DFT results

According to DFT-HSE06, SbBr3Cl2 [No. 194] has a calculated minimum vertical gap between the valence and conduction bands of 2.08 eV.
According to r2SCAN+U, NaCrTiO4 [No. 11] has a calculated minimum vertical gap between the valence and conduction bands of 2.67 eV.
According to r2SCAN+rVV10, Ag3Cd2Fe3S8 [Cc] has a calculated density of 4.66 g/cm^3, an E_hull (compound itself excluded from the hull) of 61 meV/atom and a cohesive energy Ec of 3.68 eV/atom.
According to r2SCAN+U, NaFeO3 [No. 221] has a highest magnetic moment on any atom of 3.17 μB, a μ_0M_s of 1.01 T, an absolute spin polarisation at the Fermi level of 50 % and a ferromagnetic stabilization energy relative to the lowest competing magnetic order of 114 meV per magnetic atom.
According to r2SCAN+rVV10, Mg3SiTe [No. 129] has an elastic shear modulus of 23 GPa and an E-modulus of 55 GPa.
At the LAK level, LiSrP [No. 194] shows a V/N of 22 Å³ per atom.
According to HSEsol, LiGaSiS4 [No. 82] has a calculated minimum vertical gap between the valence and conduction bands of 4.59 eV and a calculated density of 2.67 g/cm^3. Experimentally, LiGaSiS4 (monoclinic) has a density of 2.565 g/cm³ (from X-ray cell).
According to r2SCAN+rVV10, calcium carbonate [No. 11] has a net magnetization of 0.0 μB per atom.